| compound | theory | distance to the closest W atom at the energetically most favorable site [Å] | adatom height at the lowest-energy site, relative to the outermost atom of the clean surface [Å] | Bader charge at the most stable site [e] | adatom spin moment magnitude (Hirshfeld) at the preferred adsorption site [Bohr magnetons] |
|---|---|---|---|---|---|
| a single H adatom on W(211) | DFT (PBEsol) | 1.89 | 1.37 | -0.45 | 0.00 |